| Crystal | Symmetry | Theory | Result |
|---|---|---|---|
| FeCo2Pb | Fm-3m | PBEsol+DMFT | theoretical band gap 0.00 eV |
| NaBr3 | P-1 | PET-OMAD-S (machine-learned potential) | bulk modulus 7 GPa |